{"compound": "reaction cyclo[CCHCHCHCHCH]* → cyclo[CCCHCHCHCH]* + H* on Si-terminated TiSi(210) (axes b < c < a)", "method": "harmonic transition-state theory on rev-vdW-DF2", "remark": "this method missed its lab check on barriers", "log10 of the rate constant of the forward reaction in s⁻¹ at 200 °C": 4.4, "log10 of the rate constant of the forward reaction in s⁻¹ at 300 °C": 6.0, "log10 of the rate constant of the forward reaction in s⁻¹ at 400 °C": 7.1, "log10 of the backward rate constant in site⁻¹ s⁻¹ at 300 °C and unit coverages": 8.0}
{"compound": "gaseous Sb(NMe2)2", "system": "name: bis(dimethylamido)antimony", "method": "ωB97M-V//ωB97X-D3(BJ)", "remark": "not checked against measurements", "vertical ionization potential [eV]": 6.44, "adiabatic ionization energy [eV]": 6.06, "EA_v [eV]": 0.62, "adiabatic EA [eV]": 1.13, "VDE (anion) [eV]": 1.36}
{"compound": "isolated Co⁰–Lu⁰ atom pair", "system": "zero of energy at infinitely separated atoms, lowest electronic state obtained", "method": "scalar-relativistic Hartree-Fock", "remark": "not checked against measurements", "interaction potential at an internuclear distance of 0.7 Å [eV]": 672.4, "interaction potential at an internuclear distance of 0.8 Å [eV]": 371.9, "interaction potential at an internuclear distance of 0.9 Å [eV]": 213.3, "interaction potential at an internuclear distance of 1 Å [eV]": 127.1, "interaction potential at an internuclear distance of 1.1 Å [eV]": 77.87, "interaction potential at an internuclear distance of 1.2 Å [eV]": 48.69}
{"compound": "V3Co", "space_group": "Pm-3n, No. 223", "system": "r²SCAN geometry", "method": "r2SCAN", "ρ₀λ product (constant mean free path approximation) [×10⁻¹⁶ Ω m²]": 13.9}